{"formula": "intermediate in the aqueous cleavage of the Si-Si bond of Si(SiH3)(OH)2-SiH3 (a cluster model of silicon) by HO2⁻ (keeping its O-O bond)", "case": "3 further explicit waters, etchant at 1 mol/L, associative path; at this point: adduct", "xc": "ωB97M-V/SMD//B3LYP-D4", "Wiberg index of the scissile Si–Si bond to the leaving group": 0.81, "IAO atomic charge at the Si centre [e]": 1.23, "leaving-silicon IAO charge [e]": 0.23}
{"formula": "the first transition state in the aqueous cleavage of the Si-Si bond of SiH-Si at a corner of a ten-atom cage cut from silicon and capped with H, as on a (111) face (a cluster model of silicon) by HF2⁻", "case": "3 further explicit waters, etchant at 1 mol/L, associative path; at this point: Si-F forms and 2 H transfers", "xc": "ωB97M-V/SMD//B3LYP-D4", "Wiberg index of the scissile Si–Si bond to the leaving group": 0.98, "IAO atomic charge at the Si centre [e]": 0.26, "leaving-silicon IAO charge [e]": 0.23, "Wiberg bond order (WBO) of the forming silicon–fluorine bond": 0.16}
{"formula": "second transition state in the aqueous oxidation of the Si-Si bond of Si(OSiH3)2(SiH3)-SiH3 (a cluster model of silicon under its native oxide) by HO2⁻", "case": "3 further explicit waters, etchant at 1 mol/L, multistep oxidation; at this point: Si-O forms, Si-Si breaks and O-O breaks", "xc": "ωB97M-V/SMD//B3LYP-D4", "Wiberg index of the scissile Si–Si bond to the leaving group": 0.64, "IAO atomic charge at the Si centre [e]": 1.23, "leaving-silicon IAO charge [e]": 0.22}
{"formula": "second transition state in the aqueous cleavage of the Si-Si bond of SiH2-SiH2 in the ring SiH2(SiH2)3 (a cluster model of amorphous silicon) by F⁻", "case": "3 further explicit waters, etchant at 1 mol/L, associative path; at this point: Si-Si breaks", "xc": "ωB97M-V/SMD//B3LYP-D4", "Wiberg index of the scissile Si–Si bond to the leaving group": 0.51, "IAO atomic charge at the Si centre [e]": 0.68, "leaving-silicon IAO charge [e]": -0.17}
{"formula": "first transition state in the aqueous oxidation of the Si-Si bond of Si(GeH3)2(OH)-SiH3 (a cluster model of SiGe) by H2O2", "case": "3 further explicit waters, etchant at 1 mol/L, multistep oxidation; at this point: Si-O forms and H transfer", "xc": "ωB97M-V/SMD//B3LYP-D4", "Wiberg index of the scissile Si–Si bond to the leaving group": 0.94, "IAO atomic charge at the Si centre [e]": 0.71, "leaving-silicon IAO charge [e]": 0.35, "Wiberg bond order (WBO) of the forming silicon–oxygen bond": 0.32}